crystal & system & theory & remark & net growth per cycle (GPC) of Ru at 300 °C [atoms/nm²] & net growth per cycle (GPC) of Ru at 400 °C [atoms/nm²] \\
\hline
thermal Ru ALD on Ru(0001) with [Ru(tmm)(p-cymene)] as precursor and (CH3)2NNH2 as co-reactant & doses: 10 Pa for 2 s then 100 Pa for 10 s, with 5 s purges, cymene: p-cymene, tmm: trimethylenemethane & a mean-field microkinetic model on RPBE//rev-vdW-DF2 (worse than guessing on published processes) & this model missed its lab check; the model has no sink for the precursor's carbon, so any that stays limits growth; no growth of Ru; that may be false, as this functional puts deposition too far uphill & 0.00 & 0.00 \\